Computed values

We ran DFT (LDA) on a sheet of Sc2O2ClBr (space group Pmm2) (2 layers) (remark: doubtful) and found that its E_vac − E_VBM is 7.60 eV.
We ran HSE03 on the (001) surface of orthorhombic CaZrO3 (space group Pnma) (11.1 Å film) and found that its E_vac − E_VBM is 6.73 eV.
We ran DFT (LDA) on the (11-20) surface of GaAlAsSb (space group R3m) (8.4 Å film) and found that its E_vac − E_VBM is 5.03 eV.
We ran vdW-DF on a 2D sheet of Sc2 Se3 (space group R-3m, #166) (layer number N = 1) and found that its E_vac − E_VBM is 6.37 eV.
When a 2D sheet of Hf1 S6 Sn1 Zr1 (space group R3, #146) (2 layers thick) is calculated with optB88-vdW, the E_vac − E_VBM is 6.91 eV.
We ran r2SCAN+rVV10 on a (010) slab of La2 O6 Ti1 Zn1 (space group P21/c, #14) (5.6 Å slab) and found that its E_vac − E_VBM is 5.49 eV.
We ran vdW-DF2 on a (010) film of Ag3MnF7 (about 11 Å thick (on the ordered crystal's own axes)) and found that its E_vac − E_VBM is 6.37 eV.
When a (010) slab of H1 O1 S1 Y1 (space group P21/m, #11) (7.7 Å slab) is calculated with r2SCAN+D3(BJ)-ATM, the E_vac − E_VBM is 5.19 eV.